First-principles data

| crystal | symmetry | system | theory | result |
|---|---|---|---|---|
| BiTeS | C2/m, monoclinic | uniaxial strain ε = +3.6% along [010] | DFT (PBEsol) | volume per atom 30.5 A^3/atom |
| NaInO2 | I-42d | - | DFT (r2SCAN) | volume per atom 15.4 A^3/atom |
| NbMo₂AlC₂ | P6₃/mmc, hexagonal | - | SevenNet-0 (machine-learned potential) | volume per atom 12.7 A^3/atom |
| AlInSSe₂ | Cc, monoclinic | - | DFT (PBEsol) | static dielectric constant ε0 10.8 |